According to r2SCAN ΔSCF on r2SCAN+rVV10 geometries, a Cl atom (bonded to Si, and to Hf of the surface; Cl-Si 2.32 Å, Cl-surface Hf 2.68 Å) of intact adsorbed Si(nPr)Cl3 on hydroxylated m-HfO2(-111) slab with 2.3 singly coordinated and 2.3 bridge-bonded OH groups per nm² of surface (coverage 0.76 per nm²) (remark: not checked against measurements; at best metastable, as a reacted form is lower) has a core-level Cl 2p3/2 binding-energy shift (relative to Cl bonded to Si in gaseous Si(nPr)Cl3) of -2.24 eV, an initial-state part of the Cl 2p3/2 shift (relative to Cl bonded to Si in gaseous Si(nPr)Cl3) of -0.76 eV and a final-state (screening) part of the Cl 2p3/2 shift (relative to Cl bonded to Si in gaseous Si(nPr)Cl3) of -1.48 eV.
According to r²SCAN, a Ga atom (bonded to 4 O; 3.76 Å from the defect) at interstitial H (charge +1; as a hydroxyl; nearest metals Ga at 2.5 Å, Ga at 2.6 Å, Ga at 2.6 Å, Ga at 3.2 Å and Ga at 3.3 Å) in Ga2O3 (amorphous) (remark: not checked against measurements; a learned potential made the glass; without the cell's charged background, about 0.2 eV higher per unit of positive charge; with the core hole its sign may differ) has an initial-state Ga 1s binding energy relative to the average for gallium in the defect-free film of 0.31 eV and a Ga 1s binding energy shift without final-state effects, relative to the same atom in the absence of the defect of 0.00 eV.
At the vdW-DF2 level, C6H5NH2 adsorbed on bare Cu(100) (coverage 0.99 per nm², intact) shows a shortest interfacial N-Cu bond, adsorbate N to substrate Cu of 2.31 angstrom.
At the RPBE//rev-vdW-DF2 level, the reaction IrCp(CO)2* + O* → Ir(CO)2* + cyclo[CH(O)CHCHCHCH]* on Ir(211) (remark: this method puts whole depositions too far uphill; a pose with a barely broken bond is lower) shows an energy of reaction with all species adsorbed separately of -0.15 eV.
At the scalar-relativistic ωB97M-V level, an isolated neutral Be–Pb atom pair (lowest electronic state found, relative to the separate atoms) (remark: not checked against measurements) shows a V(r = 0.15 Å) of 9428.2 eV, a V(r = 0.2 Å) of 5252.0 eV, a V(r = 0.25 Å) of 3263.8 eV, a V(r = 0.3 Å) of 2162.8 eV, a V(r = 0.35 Å) of 1481.8 eV and a V(r = 0.4 Å) of 1044.2 eV.
According to LAK on r2SCAN geometries, an O atom (bonded to 1 Ga and 3 Zn; 3.89 Å from the defect) at interstitial H (charge -1; as a hydroxyl; nearest metals Zn at 2.4 Å, Zn at 2.4 Å, Zn at 2.5 Å, In at 2.7 Å and Ga at 2.8 Å) in InGaZnO4 (amorphous) (remark: such values missed their lab check; a learned potential made the glass; metals trap two of the electrons, and in HSE06 such forms are almost never as stable as charge +1; includes a lasting rearrangement of the glass) has an electric quadrupole coupling constant C_Q of the O-17 nucleus of -2.93 MHz.
At the RPBE level, Cu/Rh(111) (single adatom, 1.5% biaxial tensile strain) (remark: not checked against measurements) shows a hopping diffusion barrier E_hop along the lowest-barrier direction of 0.103 eV.
At the HSE06 + Boltzmann transport with a constant mean free path level, cubic YHg (No. 221) (r2SCAN structure) (remark: the same calculation in r2SCAN missed its lab check; the mean Hall coefficient's sign depends on the scattering that is assumed) shows a weak-field ordinary Hall coefficient at 295 K of 1.06 ×10⁻¹⁰ m³/C.
According to collision-limit rate theory on PBE0-D3(BJ)//ωB97X-D3(BJ), the ligand redistribution NbF5(g) + TiCl4(g) → NbClF4(g) + TiCl3F(g) (remark: not checked against measurements; no saddle was found, and the real rate may be far lower; one step's saddle wasn't found in DFT) has an upper limit to log₁₀ k at 100 °C (high-pressure limit, k in cm³ molecule⁻¹ s⁻¹) of -9.8, an upper limit to log₁₀ k at 200 °C (high-pressure limit, k in cm³ molecule⁻¹ s⁻¹) of -9.7, an upper limit to log₁₀ k at 300 °C (high-pressure limit, k in cm³ molecule⁻¹ s⁻¹) of -9.6 and an upper limit to log₁₀ k at 400 °C (high-pressure limit, k in cm³ molecule⁻¹ s⁻¹) of -9.6.
According to ωB97M-V//ωB97X-D3(BJ), the gas-phase dissociation dmp → CH2NMe2 + C2H4 (parent molecule: 3-dimethylaminopropyl radical) (remark: not checked against measurements) has a bond dissociation energy (BDE) at 0 K of 0.59 eV.
According to HISS, the point defect Co_Si in 4H-carborundum (No. 186) (on the hexagonal site of Si, net spin 1 μB at charge 0 and 2 μB at charge -1, in a metastable form at charge -1) (remark: such values missed their lab check) has a 0 K emission peak width (FWHM) for capture of a CBM electron by the 0 charge state of 0.38 eV and a full width at half maximum of the emission band at 0 K for hole capture at charge -1 of 0.37 eV.
At the PBEsol ΔSCF on r2SCAN+rVV10 geometries level, a Si atom (bonded to C and 3 Cl) of intact adsorbed Si(nPr)Cl3 on clean Ru(0001) surface (coverage 0.99 per nm²) (remark: its lab check passed, but had no case like this; at best metastable, as a reacted form is lower) shows an E_B(Si 2p3/2) (E_F = 0, calibrated to one experimental line) of 102.49 eV.
According to r2SCAN+rVV10, the reaction Si-H + HF → Si-F + H2 of one molecule with one Si-H bond in a-Si:H with 10 at.% H (H12Si108 model) (at one 1.49 Å bond picked as typical, with the attacked Si bonded to 2 H and 2 Si, and the leaving H to 1 Si) (remark: this method missed its lab check on reaction energies; a learned potential made the glass; some cells of the glass have a lower form) has a Gibbs free energy of reaction at 25 °C with the byproduct released to the gas phase and each gas at 1 bar of -1.02 eV, a Gibbs free energy of reaction at 400 °C with the byproduct released to the gas phase and each gas at 1 bar of -0.94 eV and a Gibbs free energy of reaction at 900 °C with the byproduct released to the gas phase and each gas at 1 bar of -0.86 eV.
According to r2SCAN with HSE06 band edges, the point defect Li_i in sinoite (disilicon dinitride oxide) (with the pure elements as reservoirs) (remark: a lower state may be missing; not checked against measurements) has a formation energy for E_F in the middle of the band gap of -0.76 eV and a most stable charge state with the Fermi level at midgap of 1 e.
At the HSE level, N_C–V_C in cubic carbon (No. 227) (in its lowest form at each charge) shows a change in defect formation energy at -1.5% volumetric strain under hydrostatic deformation, charge state 0 of -2 meV, a change in defect formation energy at +1.5% volumetric strain under hydrostatic deformation, charge state 0 of -10 meV, a strain-induced change in formation energy of the defect in charge state 0, most favourable orientation, (001) biaxial strain of -2% of -165 meV, a strain-induced change in formation energy of the defect in charge state 0, most favourable orientation, (001) biaxial strain of +2% of -161 meV, a strain-induced shift in formation energy for the lowest-energy defect orientation, uniaxial stress along [110], -1% strain, q = 0 of -84 meV and a strain-induced shift in formation energy for the lowest-energy defect orientation, uniaxial stress along [110], +1% strain, q = 0 of -53 meV.
According to scalar-relativistic r2SCAN, an isolated pair of neutral Cu and Sn atoms (lowest electronic state found, spin-unrestricted) has a ⟨S²⟩ at 0.7 Å of 0.76, a ⟨S²⟩ at 0.8 Å of 0.76, a ⟨S²⟩ at 0.9 Å of 0.76, a ⟨S²⟩ at 1 Å of 0.76, a ⟨S²⟩ at 1.1 Å of 3.76 and a ⟨S²⟩ at 1.2 Å of 3.76.
According to CCSD(T)//ωB97X-D3(BJ), the gas-phase DEA reaction V(O)H + e⁻ → VO + H⁻ (remark: not checked against measurements; some of this molecule's thresholds have a large triples correction) has a thermochemical threshold at 0 K of 1.79 eV.
At the GGA-PBEsol level, the band of the symmetric C-H stretch of CH3 bonded to C (3 modes per cell) at the reacting site after the step N-H* + Hf(NEtMe)4 → N-Hf(NEtMe)3* + HNEtMe on α-cristobalite SiO2(101) with a surface NH2 density of 4.9 nm⁻² (1.6 nm² cell) (remark: one of several forms of this termination; the product may have lower forms) shows a bond length averaged over the stretching bonds of 1.105 angstrom.
At the LDA on PBEsol geometries level, Ir35Si65 in the amorphous state (melt-quenched) (remark: a learned potential made the glass) shows a DOS at the Fermi level of 0.26 states/(eV atom).
According to DFT-LDA, monoclinic (P21/c) HfO2 with Sr on 3.12% of the cation sites and compensating vacancies on 1.56% of the O sites (clamped to the polar phase's (111) plane at +1% biaxial strain, in its own lowest orientation, one quasi-random Hf31SrO63 cell) (remark: not checked against measurements) has a shortest cell edge in the pseudocubic setting of 4.876 angstrom, an intermediate pseudocubic lattice parameter of 5.034 angstrom and a longest pseudocubic lattice parameter of 5.247 angstrom.
At the LC-ωPBE-D3(BJ)/SMD//B3LYP-D4 with no outer waters level, the aqueous half-reaction [MoOCl2(OH)(H2O)2] + H⁺ + e⁻ ⇌ [MoOCl2(H2O)3] (remark: the same calculation in ωB97M-V/SMD missed its lab check; the method's mean absolute error on like measurements is 0.44 V) shows a standard redox potential (vs. SHE) of -0.05 V.
At the r2SCAN-D4//ωB97X-D3(BJ) level, the ligand redistribution NbCl5(g) + AlH(CH3)2(g) → NbHCl4(g) + Al(CH3)2Cl(g) (remark: not checked against measurements) shows a ΔH_rxn at 298 K of -62.4 kJ/mol.
According to r2SCAN on HSE06 geometries, H_i–N_i in wurtzite aluminium nitride (charge -1, spin 1/2, about Cs symmetry, nucleus: Al with 4 N at 1.76 to 1.92 Å, 1.76 Å from the atom with the most spin) (remark: this charge is never the stable one; the isotropic part lacks core polarization) has an isotropic hyperfine parameter a for ²⁷Al of -26.3 MHz and an axial part b of the aluminum-27 hyperfine interaction (A∥ = A_iso + 2b) of 2.60 MHz.
At the RPBE//r2SCAN+rVV10 level, the reaction Sn* + 4 F* + Sn(acac)2(g) → Sn vacancy + SnF3(acac)(g) + SnF(acac)(g) at a top Sn atom (originally bonded to 5 O and 1 F) on surface-fluorinated rutile-type SnO2(110) with an areal F density of 9.3 nm⁻² (1.29 nm² cell) (remark: r2SCAN+rVV10 missed its lab check on which materials etch; sensitive to the slab's thickness) shows an energy change of the overall reaction per etched atom of 1.96 eV.